Simulation summary

## amorphous ternary oxide containing gallium and zinc in a mole ratio of 2 to 1, Zn atom (bonded to 3 O; to 4 O without the defect; 2.58 Å from the defect) at an O vacancy (charge 0; the missing O was bonded to 2 Ga and 1 Zn; nearest metals Ga at 1.5 Å, Ga at 1.7 Å, Zn at 2.6 Å, Zn at 3.2 Å and Ga at 3.6 Å)
DFT-r2SCAN results
remark: not checked against measurements; a learned potential made the glass; with the core hole its sign may differ
Zn 1s XPS binding energy shift (initial-state approximation) referenced to the mean of all Zn sites in the defect-free film: 0.92 eV
defect-induced initial-state shift in the Zn 1s binding energy of the same atom: 0.78 eV